DFT results

C8H12N2O2 [P21/c]
functional: r2SCAN with spin–orbit coupling
valence spin splitting: 0.00 meV
valence spin splitting coefficient α: 0.00 eV Å
conduction spin splitting: 0.00 meV
conduction spin splitting coefficient α: 0.00 eV Å

In₂CaP₂ [P6₃/mmc, hexagonal]
functional: r2SCAN with spin–orbit coupling
valence spin splitting: 0.00 meV
valence spin splitting coefficient α: 0.00 eV Å
conduction spin splitting: 0.00 meV
conduction spin splitting coefficient α: 0.00 eV Å

C₁₁H₁₀F₂O₂ [P1̄, triclinic]
functional: r2SCAN with spin–orbit coupling
valence spin splitting: 0.00 meV
valence spin splitting coefficient α: 0.00 eV Å
conduction spin splitting: 0.00 meV
conduction spin splitting coefficient α: 0.00 eV Å

MgNa₂SiSe₄ [I4̄, tetragonal]
functional: r2SCAN with spin–orbit coupling
valence spin splitting: 62 meV
valence spin splitting coefficient α: 0.07 eV Å
conduction spin splitting: 0.00 meV

LaYO3 [Imma]
functional: r2SCAN with spin–orbit coupling
valence spin splitting: 0.00 meV
valence spin splitting coefficient α: 0.00 eV Å
conduction spin splitting: 0.00 meV
conduction spin splitting coefficient α: 0.00 eV Å

MoLaN₃ [Ama2, orthorhombic]
functional: r2SCAN with spin–orbit coupling
valence spin splitting: 15 meV
conduction spin splitting: 0.00 meV

RhKF₄ [C2/c, monoclinic]
functional: r2SCAN with spin–orbit coupling
valence spin splitting: 0.00 meV
valence spin splitting coefficient α: 0.00 eV Å
conduction spin splitting: 0.00 meV
conduction spin splitting coefficient α: 0.00 eV Å

PtSnS4 [C2/m]
functional: r2SCAN with spin–orbit coupling
valence spin splitting: 0.00 meV
valence spin splitting coefficient α: 0.00 eV Å
conduction spin splitting: 0.00 meV
conduction spin splitting coefficient α: 0.00 eV Å

Rb₂Po [Fm3̄m, cubic]
functional: r2SCAN with spin–orbit coupling
valence spin splitting: 0.00 meV
valence spin splitting coefficient α: 0.00 eV Å
conduction spin splitting: 0.00 meV
conduction spin splitting coefficient α: 0.00 eV Å

BeLi₄F₆ [Cc, monoclinic]
functional: r2SCAN with spin–orbit coupling
valence spin splitting: 0.00 meV
conduction spin splitting: 0.00 meV

PbRb₄Br₆ [R3̄c, rhombohedral]
functional: r2SCAN with spin–orbit coupling
valence spin splitting: 0.00 meV
valence spin splitting coefficient α: 0.00 eV Å
conduction spin splitting: 0.00 meV
conduction spin splitting coefficient α: 0.00 eV Å

PbBe₂B₂O₆ [P1̄, triclinic]
functional: r2SCAN with spin–orbit coupling
valence spin splitting: 0.00 meV
valence spin splitting coefficient α: 0.00 eV Å
conduction spin splitting: 0.00 meV
conduction spin splitting coefficient α: 0.00 eV Å